Computed values

crystal & space group & system & theory & remark & result \\
\hline
ScGaAl2N4 & P3m1 & at 1.5 GPa & DFT-HSE06 & - & computed electronic band gap 4.08 eV \\
Sr₆Bi₃IBr₂ & #12 & - & r2SCAN+D3(BJ) & - & computed electronic band gap 1.16 eV \\
indium aluminum nitride (InAl₂N₃) & #119 & at 20 GPa & DFT-r2SCAN & - & average volume per atom 10.9 Å³ per atom \\
rubidium scandium bromide (RbSc₂Br₇) & #65 & - & MS0 & - & electron band mass 1.25 m_e \\
YAgSSe & #4 & - & DFT-PBEsol & - & lowest ω_opt(Γ) (< 0 if imaginary) 44.31 cm^-1 \\
indium monosulfide (InS) & #58 & (100) plane strained biaxially by +1% & optB88-vdW & - & strain energy 1.071 meV/atom; ⟨σ_∥⟩ (tension positive) 0.635 GPa \\
FeSi-type PtAl & - & +1.2% strain applied along the [111] axis & TPSS & - & electronic density of states near the Fermi level (within about 0.2 eV) 0.212 states/eV per atom; strain energy 1.319 meV/atom; uniaxial stress σ (positive in tension) 2.393 GPa \\
Zn-Pb-Bi compound ZnPbBi₂ & #122 & - & DFT-r2SCAN & without LO-TO splitting & ω_max(Γ) 167 cm^-1 \\